* amorphous In-Ga-Zn-O (In:Ga:Zn = 1:1:2), O atom (neighbours Zn at 1.94 Å (which has 3 O), Zn at 1.96 Å (4 O), Zn at 2.11 Å (4 O), Zn at 2.26 Å (4 O); 2.72 Å from the defect) at an O vacancy (charge 0; the missing O was bonded to 1 In, 1 Ga and 2 Zn; nearest metals Ga at 1.7 Å, Zn at 1.7 Å, In at 1.8 Å, Zn at 2.3 Å and In at 3.4 Å), broadening width 1 eV, energies corrected to reproduce the experimental peak in ZnO: r2SCAN with a full core hole (remark: not checked against measurements; a learned potential made the glass) peak cross-section of the O K-edge absorption (1st of 2 peaks) 1.11 Mb, peak cross-section of the O K-edge absorption (2nd of 2 peaks) 0.47 Mb
* amorphous-phase InGaZnO4, O atom (of a hydroxyl; neighbours Ga at 1.89 Å (which has 4 O), Zn at 2.03 Å (4 O); H at 0.984 Å; 0.98 Å from the defect) at interstitial H (charge +1; as a hydroxyl; nearest metals Ga at 2.3 Å, Ga at 2.4 Å, Zn at 2.6 Å, Zn at 2.6 Å and Ga at 2.9 Å), broadening width 1 eV, energies corrected to reproduce the experimental peak in ZnO: r2SCAN with a full core hole (remark: not checked against measurements; a learned potential made the glass) peak cross-section of the O K-edge absorption (1st of 2 peaks) 1.28 Mb, peak cross-section of the O K-edge absorption (2nd of 2 peaks) 1.29 Mb
* non-crystalline In-Ga oxide of metal composition In:Ga = 1:1, O atom (neighbours Ga at 1.83 Å (which has 4 O), Ga at 1.83 Å (4 O), In at 2.11 Å (6 O)), sample 1, generated by quenching, no defect introduced, smeared by 1 eV, energy axis anchored to the peak position measured for ZnO: LAK with a full core hole on r2SCAN geometries (remark: not checked against measurements; a learned potential made the glass) peak cross-section of the O K-edge absorption (1st of 2 peaks) 1.51 Mb, peak cross-section of the O K-edge absorption (2nd of 2 peaks) 0.75 Mb
* amorphous In-Ga-Zn-O (In:Ga:Zn = 3:1:1), O atom (neighbours Zn at 1.95 Å (which has 4 O), Zn at 1.96 Å (4 O), Zn at 2.05 Å (4 O), In at 2.23 Å (6 O); 2.9 Å from the defect) at an O vacancy (charge +2; the missing O was bonded to 2 In and 2 Zn; nearest metals In at 2.0 Å, Zn at 2.3 Å, Zn at 2.3 Å, In at 3.0 Å and Zn at 3.4 Å), broadening width 1 eV, energies corrected to reproduce the experimental peak in ZnO: r2SCAN with a full core hole (remark: not checked against measurements; a learned potential made the glass; includes a lasting rearrangement of the glass) peak cross-section of the O K-edge absorption (1st of 4 peaks) 1.36 Mb, peak cross-section of the O K-edge absorption (2nd of 4 peaks) 0.78 Mb, peak cross-section of the O K-edge absorption (3rd of 4 peaks) 0.41 Mb, peak cross-section of the O K-edge absorption (4th of 4 peaks) 0.49 Mb